Relaxed structures from a DFT study of Au on In's site in InP (F-43m)

They can include metastable forms and reference structures, such as a clean host or a free molecule. Learned potentials proposed many of the starting structures, and made any amorphous part.

A periodic cell (AuIn127P128, charge -1, net moment 1 μB), relaxed in HSE06:
256
Lattice="-11.8044 11.8044 11.8044 11.8044 -11.8044 11.8044 11.8044 11.8044 -11.8044" pbc="T T T"
In 11.803 8.853 -8.853
P 13.277 7.376 -7.377
P 10.327 10.33 -7.379
In 11.802 5.906 -5.895
In 17.704 5.901 -5.897
In 8.852 8.852 -5.903
In 8.846 14.753 -5.903
P 7.384 4.429 -4.419
P 13.277 4.43 -4.417
P 19.156 4.428 -4.401
P 4.426 7.37 -4.425
P 10.331 7.387 -4.419
P 16.226 7.38 -4.423
P 7.373 10.326 -4.431
P 10.325 13.281 -4.431
P 7.369 16.234 -4.433
In 5.898 8.851 -2.953
In 8.847 11.805 -2.952
In 5.885 14.755 -2.967
In 5.917 2.951 -2.934
In 11.803 2.951 -2.942
In 17.689 2.951 -2.934
In 2.948 5.896 -2.949
In 8.855 5.909 -2.945
In 14.748 5.913 -2.94
In 11.799 8.874 -2.938
P 1.478 1.476 -1.471
P 7.391 1.471 -1.461
P 13.275 1.469 -1.467
P 19.173 1.473 -1.467
P 4.433 4.429 -1.468
P 10.332 4.433 -1.467
P 16.216 4.431 -1.461
P 1.475 7.375 -1.472
P 7.381 7.388 -1.47
P 13.278 7.397 -1.465
P 4.421 10.326 -1.478
P 10.334 10.359 -1.461
P 7.351 13.278 -1.501
P 4.418 16.234 -1.483
In 0 0.003 0.002
In 2.957 2.948 0.002
In 8.862 2.951 0.01
In 14.745 2.95 0.01
In 20.65 2.953 0.002
In -0.002 5.899 0.002
In 5.907 5.909 0.004
In 11.802 5.919 0.007
In 2.949 8.853 0
In 8.854 8.878 0.002
In 5.899 11.805 -0.004
In 8.835 14.738 -0.017
In 2.948 14.753 -0.006
In 5.9 17.7 0.003
P 1.475 -1.475 1.478
P 4.435 1.472 1.478
P 10.332 1.468 1.481
P 16.222 1.469 1.48
P 22.127 1.476 1.478
P 1.479 4.426 1.478
P 7.385 4.433 1.48
P 13.274 4.434 1.481
P 19.172 4.43 1.478
P -1.477 7.377 1.478
P 4.433 7.387 1.479
P 10.332 7.401 1.48
P 1.473 10.33 1.476
P 7.39 10.358 1.482
P 4.421 13.281 1.473
P 1.472 16.23 1.471
P 7.369 16.224 1.467
P -1.475 19.181 1.476
P 4.422 19.179 1.476
In 8.859 5.919 2.95
In 5.914 8.874 2.947
In 8.888 11.888 2.92
In 2.957 -0.004 2.953
In 8.859 -0.017 2.953
In 14.747 -0.017 2.95
In 20.65 -0.004 2.951
In -0.001 2.951 2.952
In 5.91 2.951 2.952
In 11.803 2.951 2.952
In 17.696 2.951 2.952
In 2.957 5.906 2.951
In 14.747 5.919 2.953
In -0.001 8.853 2.952
In 11.803 8.898 2.952
In -2.951 11.808 2.952
In 2.949 11.808 2.951
In -0.001 14.755 2.952
In 5.903 14.755 2.952
In -2.951 17.703 2.951
In 2.949 17.703 2.953
P 4.434 -1.486 4.424
P 10.332 -1.499 4.423
P 16.219 -1.495 4.426
P 1.479 1.475 4.425
P 7.385 1.469 4.423
P 13.274 1.468 4.423
P 19.172 1.472 4.425
P -1.481 4.426 4.425
P 4.435 4.43 4.425
P 10.333 4.434 4.422
P 16.222 4.433 4.423
P 1.475 7.377 4.426
P 7.387 7.397 4.426
P 13.275 7.401 4.423
P -1.475 10.33 4.428
P 4.422 10.332 4.427
P 10.336 10.385 4.419
P -4.424 13.281 4.43
P 1.472 13.28 4.432
P 7.368 13.286 4.436
P -1.475 16.231 4.432
P 4.421 16.23 4.43
P -4.424 19.179 4.427
In 2.949 -2.951 5.903
In 8.854 -2.976 5.901
In 14.738 -2.991 5.886
In -0.002 0.003 5.902
In 5.907 -0.007 5.899
In 11.802 -0.017 5.896
In 17.695 -0.011 5.896
In 2.957 2.953 5.901
In 8.862 2.95 5.893
In 14.745 2.951 5.893
In 0 5.898 5.902
In 5.912 5.913 5.896
In 11.805 5.919 5.896
In -2.951 8.853 5.903
In 2.95 8.854 5.902
In 8.869 8.893 5.886
In -5.902 11.805 5.908
In 0 11.801 5.91
In 5.899 11.81 5.901
In -2.951 14.753 5.909
In 2.948 14.758 5.909
In -5.902 17.7 5.9
P 13.287 -7.384 7.386
P 10.334 -4.458 7.364
P 1.475 -1.473 7.375
P 7.382 -1.486 7.373
P 13.278 -1.495 7.368
P 4.433 1.472 7.371
P 10.332 1.469 7.37
P 16.216 1.471 7.364
P 1.478 4.425 7.374
P 7.391 4.431 7.364
P 13.275 4.433 7.37
P -1.477 7.375 7.375
P 4.429 7.38 7.374
P 10.329 7.397 7.368
P -4.423 10.327 7.381
P 1.471 10.319 7.386
P 7.376 10.336 7.379
P -7.353 13.278 7.404
P -1.475 13.276 7.387
P 4.418 13.277 7.386
P 10.319 13.286 7.387
In 11.799 -2.972 8.841
In 8.856 -0.007 8.848
In 14.748 -0.011 8.843
In 5.918 2.951 8.837
In 11.803 2.951 8.845
In 8.859 5.913 8.843
In 14.751 5.909 8.848
In 11.808 8.874 8.841
In 11.803 -8.853 8.852
In 8.847 -5.903 8.855
In 5.898 -2.949 8.857
In 2.948 0.006 8.852
In -0.001 2.951 8.855
In -2.95 5.896 8.853
In 2.955 5.902 8.852
In 0.003 8.832 8.866
In -5.9 8.851 8.857
In 5.904 8.855 8.851
In -8.849 11.805 8.856
In -2.946 11.793 8.865
In 2.946 11.797 8.86
In 8.854 11.81 8.856
P 10.325 -7.379 10.334
P 7.373 -4.425 10.334
P 4.426 -1.468 10.328
P 10.331 -1.486 10.322
P 1.483 1.482 10.322
P 7.384 1.472 10.322
P 13.277 1.472 10.32
P -1.485 4.42 10.322
P 4.451 4.429 10.303
P 10.33 4.43 10.32
P 1.469 7.348 10.342
P -4.428 7.37 10.328
P 7.381 7.38 10.326
P 13.276 7.387 10.322
P -7.375 10.326 10.334
P -1.476 10.309 10.34
P 4.421 10.318 10.334
P 10.328 10.331 10.333
In 5.89 -5.891 11.811
In 8.852 -2.951 11.806
In 2.933 -2.911 11.821
In 5.902 0.006 11.807
In 11.802 -0.004 11.798
In -0.033 0.085 11.842
In 2.967 2.97 11.787
In 8.854 2.953 11.798
In 0.032 5.818 11.841
In 5.903 5.902 11.8
In 11.804 5.906 11.798
In -2.935 8.813 11.822
In 2.948 8.828 11.806
In -8.854 8.852 11.806
In 8.853 8.854 11.805
In -5.892 11.793 11.811
In 0 11.788 11.812
In 5.895 11.797 11.808
P 4.415 -4.407 13.281
P 7.38 -1.473 13.28
P 1.466 -1.419 13.289
P 4.433 1.482 13.272
P 10.33 1.476 13.276
P -1.457 1.607 13.302
P 1.454 4.295 13.301
P 7.381 4.425 13.277
P -1.468 7.321 13.288
P 4.413 7.348 13.286
P -4.417 10.309 13.281
P 1.47 10.305 13.284
P 7.369 10.319 13.284
In 2.914 5.818 14.723
In 8.845 -5.899 14.757
In 5.888 -2.93 14.76
In 2.913 0.085 14.788
Au -0.001 2.949 14.755
In 5.899 2.951 14.756
In -2.915 5.817 14.787
In -5.89 8.832 14.76
In -0.001 8.808 14.756
In 5.888 8.832 14.752
P 7.369 -4.417 16.228
P 4.412 -1.445 16.225
P 1.453 1.607 16.212
P -1.455 4.293 16.211
P 4.433 4.42 16.24
P -4.413 7.347 16.225
P 1.467 7.321 16.223
In 5.895 -5.896 17.704
In 2.948 -2.926 17.706
In 0.03 0.083 17.671
In 2.967 2.933 17.724
In -2.97 2.968 17.725
In -0.032 5.817 17.67
P 4.421 -4.416 19.178
P 1.468 -1.446 19.17

A periodic cell (AuIn127P128, charge -2), relaxed in HSE06:
256
Lattice="-11.8044 11.8044 11.8044 11.8044 -11.8044 11.8044 11.8044 11.8044 -11.8044" pbc="T T T"
In 11.803 8.853 -8.853
In 8.855 11.807 -8.854
P 13.281 7.377 -7.378
P 10.328 10.329 -7.376
P 7.377 13.28 -7.376
In 8.848 8.849 -5.903
P 7.372 4.427 -4.429
P 13.281 4.426 -4.427
P 19.179 4.423 -4.424
P 10.329 7.374 -4.43
P 7.375 10.326 -4.428
In 11.804 2.951 -2.951
In 17.708 2.957 -2.953
In 8.848 5.9 -2.955
In 5.896 8.847 -2.957
In 14.753 5.907 -2.946
In 11.797 8.856 -2.948
In 8.848 11.8 -2.941
In 5.904 14.749 -2.948
In 2.955 17.705 -2.946
P 7.381 1.476 -1.472
P 13.279 1.473 -1.475
P 4.423 4.427 -1.48
P 10.328 4.428 -1.475
P 16.227 4.426 -1.472
P 7.375 7.375 -1.477
P 13.28 7.382 -1.472
P 4.424 10.327 -1.477
P 10.331 10.326 -1.478
P 1.477 13.28 -1.475
P 7.374 13.283 -1.478
P 4.431 16.231 -1.472
P 1.474 19.178 -1.472
In 2.948 2.948 -0.009
In 8.855 2.95 0.003
In 14.752 2.952 0.003
In 5.897 5.9 -0.004
In 11.801 5.911 0.003
In 2.949 8.849 -0.004
In 8.848 8.863 -0.004
In -0.001 11.807 0.003
In 5.911 11.8 -0.004
In 11.751 11.847 0.043
In 8.895 14.703 0.043
In 2.959 14.752 0.003
In 0 17.704 0.003
P 1.474 -1.475 1.474
P 19.185 -1.472 1.476
P -1.475 1.477 1.473
P 4.426 1.476 1.474
P 10.33 1.472 1.477
P 16.23 1.473 1.476
P 1.473 4.425 1.473
P 7.377 4.428 1.476
P 13.278 4.43 1.477
P -1.476 7.377 1.474
P 4.422 7.374 1.476
P 10.329 7.387 1.477
P 1.477 10.329 1.476
P 7.374 10.326 1.479
P -1.479 13.281 1.477
P 4.435 13.28 1.477
P 1.478 16.229 1.477
P -1.478 19.182 1.476
In 14.752 -0.009 2.949
In 8.855 5.911 2.949
In 5.904 8.856 2.945
In 2.959 11.806 2.949
In 8.895 11.847 2.899
In 5.904 -2.954 2.958
In 2.948 0.002 2.952
In 8.855 -0.009 2.954
In -0.001 2.951 2.951
In 5.901 2.951 2.951
In 11.804 2.951 2.951
In 17.706 2.951 2.951
In -2.949 5.899 2.952
In 2.948 5.899 2.951
In 14.752 5.911 2.954
In -0.001 8.853 2.951
In 11.804 8.882 2.951
In -0.001 14.755 2.951
In 5.93 14.755 2.951
In 2.959 17.704 2.954
P 7.374 -4.424 4.424
P 19.176 -4.43 4.428
P 4.422 -1.472 4.426
P 10.329 -1.485 4.426
P 16.227 -1.481 4.428
P 1.473 1.477 4.43
P 7.377 1.474 4.427
P 13.278 1.472 4.425
P -1.475 4.425 4.43
P 4.426 4.426 4.429
P 10.33 4.43 4.425
P 16.23 4.428 4.427
P -4.424 7.374 4.426
P 1.474 7.377 4.429
P 7.38 7.382 4.428
P 13.278 7.387 4.426
P -1.478 10.329 4.427
P 4.431 10.331 4.428
P 10.331 10.351 4.424
P 1.478 13.281 4.425
P 7.4 13.282 4.424
P -1.48 16.229 4.425
P 4.435 16.23 4.426
In 5.911 -5.898 5.907
In 8.848 -2.961 5.907
In 14.74 -2.972 5.887
In 2.949 -2.947 5.907
In -0.004 0.002 5.911
In 5.897 0.001 5.907
In 11.801 -0.009 5.9
In 17.702 -0.005 5.901
In -2.95 2.948 5.911
In 2.948 2.954 5.911
In 8.855 2.952 5.9
In 14.752 2.95 5.9
In -5.899 5.9 5.907
In 0.002 5.9 5.911
In 5.906 5.907 5.901
In 11.807 5.911 5.9
In -2.95 8.849 5.907
In 2.955 8.857 5.901
In 8.868 8.874 5.887
In 0 11.807 5.9
In 5.922 11.819 5.887
In -2.961 14.752 5.9
In 2.959 14.758 5.9
In -0.002 17.704 5.9
P 4.424 -4.425 7.38
P 10.331 -4.424 7.381
P 16.226 -4.431 7.374
P 1.475 -1.473 7.383
P 7.375 -1.474 7.38
P 13.28 -1.48 7.375
P -1.476 1.476 7.387
P 4.423 1.475 7.383
P 10.328 1.474 7.378
P 16.227 1.476 7.374
P -4.425 4.427 7.383
P 1.474 4.426 7.387
P 7.38 4.426 7.374
P 13.279 4.428 7.378
P -7.376 7.375 7.38
P -1.477 7.375 7.383
P 4.428 7.38 7.376
P 10.327 7.382 7.375
P -4.425 10.326 7.38
P 1.474 10.332 7.374
P 7.381 10.333 7.374
P 13.276 10.326 7.38
P -7.376 13.283 7.38
P -1.478 13.28 7.378
P 4.431 13.279 7.375
In 8.848 -5.898 8.844
In 14.74 -5.917 8.833
In 14.753 -0.005 8.849
In 8.854 5.907 8.849
In 5.907 8.859 8.848
In 2.955 11.806 8.849
In 8.868 11.819 8.833
In 11.797 -2.954 8.851
In 5.895 -2.945 8.859
In 2.935 0.015 8.874
In 8.848 0.001 8.858
In -0.001 2.951 8.882
In 5.899 2.957 8.856
In 11.804 2.951 8.854
In -2.937 5.887 8.874
In 2.954 5.906 8.863
In -5.897 8.847 8.859
In 0.006 8.85 8.856
In 11.81 8.856 8.851
In -2.95 11.799 8.858
In -5.906 14.749 8.851
P 10.329 -7.379 10.32
P 7.375 -4.425 10.331
P 13.28 -4.43 10.324
P 4.422 -1.472 10.333
P 10.329 -1.472 10.333
P 7.372 1.475 10.332
P 4.428 4.423 10.327
P 10.326 4.426 10.329
P -4.423 7.373 10.333
P 1.472 7.38 10.327
P 7.379 7.38 10.327
P -7.376 10.326 10.331
P -1.477 10.324 10.332
P 4.428 10.331 10.327
P 10.327 10.331 10.324
P 7.38 13.279 10.324
P 1.472 1.478 10.352
P -1.474 4.424 10.352
In 8.855 -8.851 11.796
In 5.897 -5.898 11.806
In 11.801 -5.905 11.796
In 2.935 -2.93 11.82
In 8.848 -2.947 11.806
In 5.88 0.015 11.82
In 2.908 3.003 11.847
In 8.844 2.954 11.807
In -5.882 5.887 11.82
In 0.051 5.859 11.847
In 5.892 5.906 11.801
In -8.849 8.849 11.806
In -2.937 8.832 11.82
In 2.954 8.843 11.801
In 8.854 8.857 11.8
In -5.899 11.799 11.806
In 0.002 11.795 11.807
In 5.906 11.806 11.8
P 7.377 -7.378 13.278
P 4.423 -4.422 13.28
P 1.472 -1.453 13.283
P 7.372 -1.473 13.28
P -1.418 1.533 13.338
P 4.403 1.478 13.283
P -4.405 4.424 13.283
P 1.417 4.369 13.338
P 7.368 4.426 13.281
P -7.374 7.375 13.28
P -1.474 7.355 13.283
P 4.428 7.38 13.283
P -4.425 10.324 13.28
P 1.474 10.32 13.281
In 2.908 5.859 14.704
In 5.899 8.85 14.749
In 5.899 -2.949 14.762
In 2.907 0.043 14.808
In 8.844 0.002 14.759
Au -0.001 2.952 14.755
In 5.872 2.951 14.756
In -2.909 5.859 14.808
In 8.843 5.9 14.753
In -0.001 8.824 14.756
P 4.428 -1.478 16.228
P 1.416 1.534 16.173
P 7.368 1.476 16.23
P -1.418 4.368 16.173
P 4.403 4.424 16.229
P 1.472 7.355 16.229
In 2.954 -2.942 17.711
In 0.051 0.043 17.664
In 5.892 -0.004 17.711
In 2.908 2.899 17.664
In -2.909 3.003 17.664
In -0.053 5.859 17.664
In 5.881 5.887 17.692
P -1.474 1.478 19.16
P 1.472 4.424 19.16
In 2.954 -0.004 20.648
In -0.001 2.951 20.629
P 1.474 1.476 22.124
In 0.002 0.002 23.6

A periodic cell (AuIn127P128, net moment 2 μB), relaxed in DD-r2SCAN (10.3% exact exchange):
256
Lattice="-11.784 11.784 11.784 11.784 -11.784 11.784 11.784 11.784 -11.784" pbc="T T T"
P 10.31 10.31 -7.378
In 5.891 5.891 -5.891
In 8.839 8.839 -5.901
P 7.37 4.422 -4.421
P 13.255 4.43 -4.43
P 4.421 7.37 -4.421
P 10.313 7.37 -4.425
P 7.369 10.314 -4.425
P 4.43 13.255 -4.43
In 11.784 2.954 -2.951
In 14.729 5.896 -2.95
In 2.953 11.785 -2.951
In 5.896 14.73 -2.95
In 17.677 2.944 -2.942
In 5.897 2.951 -2.946
In 2.951 5.898 -2.946
In 8.842 5.897 -2.949
In 5.896 8.843 -2.949
In 11.786 8.841 -2.95
In 8.841 11.786 -2.95
In 2.943 17.678 -2.942
P 7.369 1.475 -1.473
P 13.254 1.478 -1.475
P 4.448 4.449 -1.479
P 10.313 4.424 -1.473
P 16.201 4.421 -1.474
P 1.475 7.369 -1.473
P 7.378 7.379 -1.476
P 13.257 7.367 -1.474
P 4.423 10.314 -1.473
P 10.315 10.315 -1.475
P 1.478 13.255 -1.475
P 7.367 13.258 -1.474
P 4.42 16.202 -1.474
P 1.476 1.476 -1.362
In 5.895 0.004 0.003
In 11.783 0 -0.002
In 17.672 -0.005 0.003
In 8.841 2.95 0
In 2.981 2.982 -0.007
In 14.727 2.95 0.001
In 0.004 5.895 0.003
In 5.911 5.911 0.003
In 11.784 5.897 0.002
In 2.949 8.841 0
In 8.846 8.846 0.003
In -0.001 11.784 -0.002
In 5.896 11.785 0.002
In 2.949 14.728 0.001
P 7.368 -1.474 1.472
P 13.254 -1.475 1.474
P 4.43 1.487 1.47
P 10.313 1.475 1.474
P 16.199 1.474 1.472
P 1.487 4.431 1.47
P 7.372 4.425 1.475
P 13.256 4.425 1.477
P 4.425 7.373 1.475
P 10.315 7.37 1.478
P 1.475 10.313 1.474
P 7.37 10.315 1.478
P -1.476 13.255 1.474
P 4.424 13.257 1.477
P 1.473 16.199 1.472
In 11.783 -2.951 2.95
In 5.886 -2.942 2.941
In 2.914 0.012 2.892
In 8.84 -0.001 2.945
In 14.727 0.001 2.945
In 20.653 -0.012 2.892
In 0.012 2.914 2.892
In 17.681 2.942 2.941
In 5.9 2.951 2.948
In 11.783 2.951 2.95
In -2.943 5.887 2.941
In 2.95 5.9 2.948
In -0.002 8.841 2.945
In -2.951 11.784 2.95
In 2.95 11.784 2.95
In 0 14.727 2.945
In 2.942 17.681 2.941
In -0.013 20.654 2.892
In 8.842 5.896 2.951
In 14.73 5.896 2.953
In 5.896 8.843 2.951
In 11.785 8.842 2.956
In 8.841 11.785 2.956
In 5.896 14.73 2.953
P 7.359 -4.417 4.417
P 13.254 -4.425 4.428
P 4.395 -1.463 4.387
P 10.311 -1.474 4.42
P 16.199 -1.472 4.418
P 1.473 1.474 4.406
P 7.368 1.472 4.418
P 13.256 1.474 4.42
P 19.172 1.463 4.387
P -1.464 4.395 4.387
P 4.421 4.422 4.418
P 10.313 4.424 4.428
P 16.207 4.417 4.417
P -4.417 7.36 4.417
P 1.471 7.369 4.418
P 7.367 7.367 4.424
P 13.259 7.371 4.432
P -1.475 10.312 4.42
P 4.424 10.314 4.428
P 10.313 10.314 4.431
P -4.425 13.254 4.428
P 1.474 13.256 4.42
P 7.371 13.259 4.432
P -1.473 16.199 4.418
P 4.416 16.208 4.417
P 1.463 19.173 4.387
In 5.892 -5.892 5.892
In 11.783 -5.9 5.906
In 2.94 -2.94 5.875
In 8.835 -2.946 5.891
In 14.728 -2.945 5.893
In -0.001 0 5.878
In 5.877 0 5.874
In 11.783 0 5.893
In 17.69 0 5.874
In -2.941 2.94 5.875
In 2.944 2.945 5.883
In 8.839 2.944 5.893
In 14.732 2.946 5.891
In -5.893 5.892 5.892
In 0 5.877 5.874
In 5.892 5.893 5.893
In 11.783 5.9 5.906
In -2.947 8.835 5.891
In 2.944 8.839 5.893
In 8.838 8.838 5.902
In -5.901 11.784 5.906
In -0.001 11.784 5.893
In 5.9 11.784 5.906
In -2.945 14.729 5.893
In 2.945 14.733 5.891
In -0.001 17.691 5.874
P 7.364 -7.365 7.37
P 13.258 -7.374 7.383
P 4.413 -4.414 7.355
P 10.308 -4.418 7.368
P 1.471 -1.472 7.356
P 7.353 -1.471 7.354
P 13.257 -1.471 7.366
P -1.472 1.472 7.356
P 4.414 1.47 7.359
P 10.31 1.471 7.366
P -4.414 4.414 7.355
P 1.47 4.414 7.359
P 7.362 4.413 7.363
P 13.258 4.418 7.368
P -7.366 7.365 7.37
P -1.472 7.354 7.354
P 4.413 7.362 7.363
P 10.309 7.373 7.383
P -4.419 10.309 7.368
P 1.471 10.311 7.367
P 7.373 10.309 7.383
P -7.374 13.259 7.384
P -1.472 13.257 7.366
P 4.417 13.259 7.368
In 8.839 -5.894 8.842
In 5.887 -2.946 8.834
In 11.783 -2.944 8.84
In 2.942 -0.002 8.834
In 8.83 -0.001 8.833
In -0.003 2.943 8.834
In 5.887 2.941 8.835
In 11.784 2.944 8.84
In -2.946 5.888 8.834
In 2.94 5.887 8.835
In 8.832 5.886 8.838
In -5.894 8.84 8.842
In -0.001 8.83 8.833
In 5.885 8.833 8.838
In -2.944 11.783 8.84
In 2.943 11.785 8.84
In 11.81 -8.862 8.886
In 11.756 8.861 8.886
In -8.862 11.811 8.886
In 8.861 11.757 8.886
P 10.317 -7.364 10.315
P 7.363 -4.418 10.31
P 4.416 -1.474 10.31
P 10.305 -1.471 10.309
P 1.468 1.469 10.309
P 7.359 1.47 10.311
P -1.474 4.417 10.31
P 4.405 4.405 10.308
P 10.308 4.414 10.311
P 7.334 7.335 10.305
P -4.419 7.363 10.31
P 1.469 7.36 10.311
P 13.25 7.364 10.315
P -7.365 10.318 10.315
P -1.472 10.306 10.31
P 4.414 10.309 10.311
P 7.364 13.25 10.315
P 10.307 10.307 10.422
In 8.87 -8.87 11.774
In 5.902 -5.902 11.783
In 2.948 -2.949 11.786
In 8.833 -2.944 11.785
In -0.001 0 11.788
In 5.887 -0.001 11.786
In -2.95 2.949 11.786
In 2.937 2.938 11.787
In 8.834 2.943 11.784
In -5.903 5.902 11.783
In -0.002 5.887 11.786
In 5.872 5.873 11.787
In 11.779 5.889 11.787
In -2.944 8.834 11.785
In 2.942 8.834 11.784
In 8.801 8.802 11.776
In -8.871 8.87 11.774
P 10.393 -10.393 13.17
P 7.385 -7.386 13.249
P -7.387 7.386 13.249
P -10.394 10.393 13.17
P 4.425 -4.426 13.259
P 10.309 -4.415 13.256
P 1.474 -1.475 13.261
P 7.359 -1.473 13.261
P -1.475 1.475 13.261
P 4.413 1.469 13.262
P -4.426 4.426 13.259
P 1.468 4.414 13.262
P 7.358 4.411 13.259
P -1.474 7.359 13.261
P 4.411 7.359 13.259
P 10.296 7.353 13.254
P 7.353 10.297 13.254
In 5.887 -2.946 14.737
In 2.942 -0.001 14.74
In -0.002 2.942 14.74
In 5.887 2.941 14.735
In -2.947 5.888 14.737
In 2.94 5.888 14.735
In 8.833 5.884 14.732
In 5.883 8.833 14.732
P 4.412 -1.475 16.216
P 1.47 1.47 16.215
P -1.476 4.413 16.216
P 4.416 4.416 16.208
P 7.362 7.362 16.202
In 2.934 -2.935 17.703
In -0.001 0 17.698
In -2.935 2.935 17.703
In 2.945 2.946 17.686
P 1.462 -1.463 19.19
P -1.464 1.463 19.19
Au -0.001 0 23.412
